| Compound | Symmetry | Case | Functional | ω at 50% κ_ph accumulation (100 nm grains) [1/cm] | ω at 90% κ_ph accumulation (100 nm grains) [1/cm] |
|---|---|---|---|---|---|
| monoclinic Tl2Hg3S4 | C2/c | 300 K | r2SCAN+rVV10 | 23 | 130 |